[r2SCAN+U] KV4O9 in Pc: formation energy per atom = -2.40 eV per atom
[r2SCAN+U] CuO in P2/m: formation energy per atom = -0.78 eV per atom; vs measured: CuO (monoclinic, C2/c): formation enthalpy = -157.3 kJ/mol
[r2SCAN] OZn: formation energy per atom = -1.64 eV per atom; vs measured: formation enthalpy = -83.17 kcal/mol (wurtzite)
[HSE06+D3] ordered W₀.₅Mo₀.₅SeS in P-3m1: formation energy per atom = -0.82 eV per atom